First-principles data

1. Al₅FeZr₃ (space group P3̄m1, no. 164), (0001)-oriented surface: DFT (r2SCAN) surface energy 1.75 J/m2
2. B₂PReW₄ (space group I4/mcm, no. 140): DFT (r2SCAN) density 16.47 g/cm³, cohesive energy 7.09 eV/atom, states at Fermi level 0.584 per eV per atom
3. AsMo₃Sb₆ (space group I4/mmm, no. 139): r2SCAN+rVV10 net moment 0.00 μB/atom
4. MgRh4ZnTe2 (space group P4mm), (001) surface: DFT (r2SCAN) surface energy 0.06 J/m2
5. Li₄O₅W (space group P1̄, no. 2): DFT (r2SCAN) electron hopping barrier 0.27 eV
6. CsRh₈Sb₅ (space group P4/mmm, no. 123): DFT (r2SCAN) net moment 0.00 μB/atom
7. Sc4Te5Se (space group C2/m): r2SCAN+rVV10 density 5.23 g/cm³, energy above competing phases 90 meV/atom, cohesive energy 4.65 eV/atom, states at Fermi level 0.17 per eV per atom
8. Se₄Te₂W₃ (space group Cm, no. 8): G0W0 with the Wannier-Mott model (from r2SCAN) (remark: with the binding by the Wannier-Mott model) energy of the lowest direct exciton by G0W0 and the Bethe-Salpeter equation 1.64 eV
9. Mo₈RuS₁₅ (space group Cm, no. 8): r2SCAN+rVV10 energy of formation -0.81 eV/atom
10. Br₂₄Cs₈HgPb₇ (space group P1̄, no. 2): r2SCAN+rVV10 net moment 0.00 μB/atom
11. CaLuO₄Y (space group Pnma, no. 62): DFT (r2SCAN) density 6.45 g/cm³, energy above competing phases 30 meV/atom, cohesive energy 6.78 eV/atom
12. Bi₂Mo₃O₁₂ (space group Pba2, no. 32): DFT (r2SCAN) shear modulus 22 GPa, Young's modulus 55 GPa
13. CdN₁₀OP₆ (space group C2/m, no. 12): r2SCAN+rVV10 bulk modulus 178 GPa
14. Nd₈Ni₈Sb₈Sr₃Te₃ (space group Imm2, no. 44): r2SCAN+rVV10 density 7.12 g/cm³, energy above competing phases 54 meV/atom
15. LaNiSn₃ (space group Cmmm, no. 65): DFT (r2SCAN) bulk modulus 78 GPa
16. Cu6Al19S32 (space group P-42m), (001) surface: DFT (r2SCAN) surface energy 0.47 J/m2